Computed values

[DFT (r2SCAN)] c-Si, Al interstitial (Alᵢ), minimum-energy configuration at every charge state: charge-state +1 relaxation volume, Fermi level pinned to the valence band edge = 11.9 Å^3, relaxation volume for q = +1, E_F at the CBM = 9.1 Å^3, dE_f/dε_∥ ((001) biaxial strain, tension positive, charge state +1, E_F = E_VBM) = -91 meV/%, strain derivative of the defect formation energy under uniaxial tension along [110], charge state +1, Fermi level at the VBM = -43 meV/%
[DFT (PBEsol)] 4H-SiC, Ge substituting for Si adjacent to a missing Si atom (Ge_Si–v_Si), in the energetically most favorable arrangement on its migration route (remark: a rival form or path lies close; the pair may not be bound; not checked against measurements): relaxation volume in charge state 0 = -6.6 Å^3
[DFT (r2SCAN)] monoclinic HfO2 [P21/c], interstitial Cu, in its lowest form at each charge (remark: not checked against measurements): charge-state +2 relaxation volume, Fermi level pinned to the valence band edge = 6.7 Å^3, relaxation volume for q = +2, E_F at the CBM = 8.4 Å^3